We ran rev-vdW-DF2 on Ta(HCl)N adsorbed on the N-terminated (10-11) surface of ε-TaN (remark: some starts fell apart, so it may be short-lived) and found that its smallest bond length between Ta of the adsorbate and N of the surface is 2.16 angstrom, its shortest Ta-Ta bond length at the adsorbate/surface interface is 2.67 angstrom, its smallest bond length between N of the adsorbate and Ta of the surface is 2.07 angstrom, its Ta–Cl bond distance in the adsorbate is 2.70 angstrom, its Cl–H bond distance in the adsorbate is 1.30 angstrom and its Ta–N bond distance in the adsorbate is 1.89 angstrom.